DFT results

a-HfO2 with an OH site density of 6.7 sites/nm², ZrCl4 adsorbed on a full inhibitor layer of butanethiol (bound by BuSH + OH* → C4H9S* + H2O; 3.3 per nm²), 1.19 nm² cell, gas at 10 Pa by transition-state theory on HSE06-D3(BJ)//r2SCAN+rVV10 (remark: not checked against measurements; one patch of a glass that a learned potential made; with estimated vibrations) → log10 of the equilibrium fractional coverage by the intact molecule, ignoring reactions (250 °C) 0.0
clean Ru(0001) surface, reaction C8H17S* + H2O → OctSH + OH* at a full inhibitor layer of 1-octanethiol (bound by OctSH → C8H17S* + ½ H2; 5.7 per nm²), 1.57 nm² cell by rev-vdW-DF2//r2SCAN+rVV10 (remark: r2SCAN+rVV10 missed its lab check on layers' densities and losses) → activation barrier (from the adsorbed state) 1.84 eV, transition-state energy (relative to the separated reactants) 1.65 eV, reaction energy (from the separated reactants to the adsorbed products) 1.64 eV, reaction energy (from the separated reactants to the separated products) 2.59 eV, reaction energy (from the separated reactants to the separated products, with the surface annealed) 2.25 eV, desorption energy of the gaseous product 0.96 eV
a-SiO2 with an OH site density of 4.1 sites/nm², reaction O-[C5H10F3Si]* + Ru(EtCp)2 → O-Ru(EtCp)* + [C5H10F3Si]EtCp (Ru(EtCp)2 = bis(ethylcyclopentadienyl)ruthenium) at a full inhibitor layer of (dimethylamino)dimethyl(3,3,3-trifluoropropyl)silane (bound by SiMe2(C2H4CF3)(NMe2) + H* → SiC5H10F3* + C2H7N; 2.1 per nm²), less one molecule per cell,, 1.45 nm² cell by ωB97M-V//r2SCAN+rVV10 (remark: not checked against measurements; a higher saddle may lie on the way; an unconfirmed saddle; one patch of a glass that a learned potential made; the slab has a lower form) → transition-state energy (relative to the separated reactants) 2.76 eV, activation barrier (from the adsorbed state) 4.05 eV
clean Cu(100) surface, reaction Ru(EtCp)2 → C14H17Ru* + H* (by C-H scission; Ru(EtCp)2 = bis(ethylcyclopentadienyl)ruthenium) at a full inhibitor layer of butanethiol (bound by BuSH → C4H9S* + ½ H2; 5.9 per nm²), less one molecule per cell,, 1.01 nm² cell, gas at 10 Pa by transition-state theory on rev-vdW-DF2//r2SCAN+rVV10 (remark: not checked against measurements; a higher saddle may lie on the way; crowded by its periodic images; the reference layer relaxed to a lower form; with estimated vibrations) → Arrhenius activation energy of the reaction from the adsorbed state (250 °C) 2.36 eV, log10 of the rate constant of the reaction from the adsorbed state in s⁻¹ (250 °C) -9.1
clean W(110) surface, reaction C11H19O2* + H2 → Hthd + H* at a full inhibitor layer of 2,2,6,6-tetramethyl-3,5-heptanedione (enol) (bound by Hthd → C11H19O2* + ½ H2; 1.3 per nm²), 1.48 nm² cell, gas at 10 Pa by transition-state theory on optB88-vdW//r2SCAN+rVV10 (remark: r2SCAN+rVV10 missed its lab check on layers' densities and losses) → Arrhenius activation energy of the reaction from the adsorbed state (250 °C) 0.69 eV, log10 of the rate constant of the reaction from the adsorbed state in s⁻¹ (250 °C) 3.1, log10 of the reverse rate constant in s⁻¹ (250 °C) 10.4, Arrhenius activation energy of desorption of the gaseous product (250 °C) 2.53 eV, log10 of the rate constant of desorption of the gaseous product in s⁻¹ (250 °C) -4.0, log10 of the reaction probability per collision (250 °C) -23.3
clean TiN(100), reaction [C2H5S]* + MoCl5 → Cl* + [C2H5S]MoCl4* at a full inhibitor layer of ethanethiol (bound by EtSH → C2H5S* + ½ H2; 5.0 per nm²), 1.78 nm² cell, gas at 10 Pa by transition-state theory on r2SCAN+rVV10 (remark: not checked against measurements; from a constrained structure, not a true saddle; its electronic state is in doubt; no saddle was found; the adsorbed precursor is ionized, so this holds only at about one per cell; with estimated vibrations) → log10 of the forward rate per site in s⁻¹, ignoring the reverse reaction (400 °C) 4.1